Simulation summary

Calculations on scandium monosulphide (space group P6$_3$/mmc) with r2SCAN+rVV10 yield a total magnetic moment per atom of 0.0 μB/atom.
Calculations on Pt$_3$Se$_4$ (space group R-3m) with r2SCAN+D4 yield a ΔE$_f$ of -0.4 eV atom⁻¹.
Calculations on Ba$_2$AuP (space group I4$_1$/amd) with r2SCAN's bands fitted to HSE06's (with spin-orbit coupling) yield an E$_g$ used (HSE06+SOC) of 0.85 eV.
With r2SCAN+rVV10, we obtain for MgSb$_2$ (space group Immm) an ω$_p$,a of 4.92 eV, a plasma frequency ω$_p$ along b of 4.84 eV, a c-axis plasma energy ħω_p of 6.34 eV and an ω$_p$ (maximum over directions) of 6.34 eV.
Calculations on the (1 1 4) surface plane of La$_3$Ni$_2$B$_2$N$_3$ (space group I4/mmm) (NM calculation) with DFT-r2SCAN yield a work function of 2.2 eV.
Calculations on Co$_3$Ni$_3$CuSi$_{14}$ (space group R3) with DFT-r2SCAN yield a ΔE$_f$ of -0.3 eV atom⁻¹.
With Boltzmann equation in r2SCAN+rVV10, we obtain for tetragonal thallium indium selenide (space group I4/mcm) (temperature: 300) a Tr(κ$_L$)/3 at room temperature from DFT (r2SCAN) and the Boltzmann transport equation of 0.75 W/(m K), a minimum principal component of κ$_{ph}$(300 K) from the BTE at the r²SCAN level of 0.39 W/(m K), an anisotropy factor κ$_{lat}$(max)/κ$_{lat}$(min) at room temperature from the BTE with the r2SCAN meta-GGA of 3.84, a mean fractional phonon linewidth at room temperature from r²SCAN Boltzmann transport calculations of 6.10 % and a Wigner coherence term as a fraction of the total lattice thermal conductivity at room temperature (r2SCAN, Boltzmann transport) of 12.00 %.
With an independent-particle absorption spectrum (r2SCAN, shifted to HSE06's gap), we obtain for CuNbMo$_2$Se$_6$ (space group Cmc2$_1$) (gap: HSE06, wavelength: 248, thickness: 500) a calculated offset of the absorption edge above E$_g$ of 0.32 eV, a refractive index at a wavelength of 248 nm of 2.71 and a double refraction for 248 nm light of 1.292.
Calculations on Ta3Re2Au5 (space group P4/mmm) with DFT-r2SCAN yield a rigidity modulus of 54 GPa and a tensile modulus of 149 GPa.
Calculations on CuMg$_4$O$_5$ (space group I4/m) with r2SCAN+U+rVV10 yield a ΔE$_f$ of -2.6 eV atom⁻¹.
Calculations on CaPrSe$_2$ (space group P4/mmm) (spin-orbit: if heavy) with phonons alone in r2SCAN, at 300 K yield an intrinsic (phonon-limited) resistivity ρ at room temperature of 22.88 uOhm cm and an electron mean free path λ at room temperature (r2SCAN, with any SOC correction) of 9.2 nm.
Calculations on Sc4AlO3 (space group P63/mmc) with DFT-r2SCAN yield a ΔE$_f$ of -2.5 eV atom⁻¹.
Calculations on CsRbWO$_2$F$_4$ (space group Ama2) with DFT-HSE06 yield a calculated minimum direct band gap of 5.85 eV and a bandgap calculated with spin–orbit coupling (SOC) of 5.71 eV.
Calculations on indium orthovanadate (space group Cmcm) with DD-r2SCANH with spin-orbit coupling yield a calculated band gap of 5.8 eV.
Calculations on LiSrAsO$_4$ (space group P31c) with DFT-r2SCAN (remark: without LO-TO splitting) yield a highest phonon wavenumber at q = 0 (without LO–TO splitting) of 909 1/cm.
Calculations on Pb$_3$Bi$_2$Te$_6$ (space group R-3m) with r2SCAN+rVV10 yield a ΔE$_f$ of -0.4 eV atom⁻¹.
Calculations on Mg$_4$GeS$_5$ (space group R-3m) with DFT-r2SCAN yield a cell volume per atom of 18 Å^3/atom.
With DFT-r2SCAN, we obtain for Ti$_2$ONF$_2$ (space group P4/mmm) a D$_{calc}$ of 4.24 g cm⁻³, a cohesive energy of 6.07 eV atom⁻¹ and a DOS(E$_F$) of 0.259 per eV per atom.
Calculations on ordered AlSb$_{0.75}$As$_{0.25}$ (space group P-43m) with r2SCAN+rVV10 yield a total magnetic moment per atom of 0.0 μB/atom.
With G0W0@r2SCAN, with spin-orbit coupling where it matters, at 300 K, we obtain for Hg$_2$GeTe$_4$ (space group Pc) (start: r²SCAN, carriers: electrons) a m*$_{DOS}$ (electrons, G0W0) of 0.08 mₑ.
Calculations on the (2 1 0) surface plane of VMn$_2$Fe (space group Fm-3m) with DFT-r2SCAN yield a surface energy per unit area of 2.0 J/m2.
Calculations on the (0001) surface plane of AlHfTe$_3$ (space group R-3) with r2SCAN+rVV10 yield an E$_{vac}$ − E$_{VBM}$ of 5.1 eV.
Calculations on Lu$_4$Cu$_3$ZnSn$_4$ (space group P6$_3$/mmc) with DFT-r2SCAN yield a cell volume per atom of 21 Å^3/atom.
Calculations on AuS (space group C2/m) (temperature: 600, bands: hse06, carriers: holes, doping: 19) with strained cells' stresses (r2SCAN+rVV10) yield a longitudinal elastic constant supplied to AMSET of 51 GPa.